{"formula": "Ga3InN4", "sg": "P3m1, trigonal", "case": "Ga-site Mg (MgGa), at (x, y, z) = (1/3, 2/3, 0.26), Wyck. 1b, with the crystal's decomposition products as atomic reservoirs", "xc": "r2SCAN with HSE06 band edges", "formation energy ΔEf with the Fermi level at the center of the bandgap [eV]": 0.57}
{"formula": "MgNbFeIr", "sg": "F-43m", "xc": "r2SCAN", "plasma frequency [eV]": 2.36, "Fermi-surface rms average of vF [×10⁵ m/s]": 2.67, "product of resistivity and mean free path [×10⁻¹⁶ Ω m²]": 27.0}
{"formula": "Cl5KNOOs", "sg": "P21/m, monoclinic", "xc": "r2SCAN+rVV10 shifted to the HSE06 gap", "direct contribution to the absorption coefficient at 589 nm [per μm]": 21}
{"formula": "In2SnSr3", "sg": "Cmmm, orthorhombic", "xc": "r2SCAN", "stiffness coefficient c23 [GPa]": 22.2, "stiffness coefficient c33 [GPa]": 48.2}
{"formula": "Ag3As2O8Sc", "sg": "C2/m, monoclinic", "xc": "GW (G₀W₀@r2SCAN)", "theoretical minimum direct band gap [eV]": 3.66, "quasi-particle pole strength at the valence band top": 0.76, "quasiparticle weight at the conduction band minimum": 0.82, "theoretical Eg^SOC [eV]": 3.40, "theoretical direct band gap with SOC [eV]": 3.62}
{"formula": "AuNTaV2", "sg": "P4/mmm, tetragonal", "xc": "r2SCAN", "EFG tensor eigenvalue Vzz for Au [×10²¹ V/m²]": 9.84, "asymmetry parameter of the electric field gradient at Au": 0.41, "Au NQCC (absolute value) [MHz]": 130, "highest ν_NQR(Au) [MHz]": 66.9}
{"formula": "CrO2Sn", "sg": "R-3m, rhombohedral", "xc": "r2SCAN+U", "daylight transmission at 10 nm thickness [%]": 56}
{"formula": "O16Sr2Ti7", "sg": "R-3, rhombohedral", "case": "conduction electrons", "xc": "HSE06 with spin–orbit coupling", "remark": "The electrons are so heavy that they may hop rather than move in bands, which the calculation assumes", "peak τ-scaled power factor σS²/τ at 600 K [×10¹⁰ W/(m K² s)]": 28, "peak τ-scaled power factor σS²/τ at 900 K [×10¹⁰ W/(m K² s)]": 29}
{"formula": "clinopyroxene magnesium metagermanate", "case": "Mg-site Fe (FeMg), atomic position 4e: 0, 0.09, 0.25", "xc": "r2SCAN with HSE06 band edges", "(2+/+) level relative to the valence band maximum [eV]": 0.03, "(2+/+) level's depth below the conduction band minimum [eV]": 4.56}
{"formula": "Cs2IrK2O6", "sg": "C2/m, monoclinic", "case": "193Ir Mössbauer spectrum", "xc": "r2SCAN", "Mössbauer quadrupole splitting of iridium [mm/s]": 4.04, "EFG tensor eigenvalue Vzz for Ir [×10²¹ V/m²]": 26.2, "asymmetry parameter of the electric field gradient at Ir": 0.03}
{"formula": "Sr3In2P4", "sg": "Pnnm", "xc": "HSE06 with spin–orbit coupling", "Seebeck tensor component Saa at 600 K without doping [uV/K]": -484, "intrinsic Seebeck coefficient along the c axis at 600 K [uV/K]": -592}
{"formula": "AgCMnY2", "sg": "P4/mmm, tetragonal", "xc": "r2SCAN", "Curie–Weiss temperature [K]": 375}
{"formula": "CoCr2GeO6", "sg": "R3, rhombohedral", "xc": "r2SCAN", "Curie temperature [K]": 140, "mean-field ordering temperature [K]": 212, "width of the magnon spectrum [meV]": 45, "spin-wave exchange stiffness D [meV Å²]": 158, "exchange stiffness constant [pJ/m]": 1.9}
{"formula": "Ir2Ni2W3", "sg": "Cmmm, orthorhombic", "xc": "r2SCAN", "EFG tensor eigenvalue Vzz for Ir [×10²¹ V/m²]": -3.64, "asymmetry parameter of the electric field gradient at Ir": 0.96}
{"formula": "low-temperature argyrodite Ag8Se6Sn", "case": "using the r²SCAN-relaxed structure", "xc": "G₀W₀@r2SCAN", "remark": "it relaxed far from the starting structure", "theoretical minimum direct band gap [eV]": 0.90, "lab value": "optical gap = 0.83 eV (β', 295 K, absorption edge)"}
{"formula": "rhombohedral Bi2Te2Se (0001) grown on tetragonal WO3 (001)", "xc": "r2SCAN+rVV10 with HSE06 band edges", "remark": "this method missed its lab check", "barrier height for electrons going from WO3 to Bi2Te2Se [eV]": 0.50}